{"compound": "lead iron oxide Pb₈Fe₂O₁₁", "space_group": "P4/nnc, No. 126", "method": "HSE06", "calculated least direct gap [eV]": 2.66}
{"compound": "Cs₂Sc₆GeTe₈", "space_group": "P3̄1m, No. 162", "method": "r2SCAN+rVV10", "calculated least direct gap [eV]": 1.17}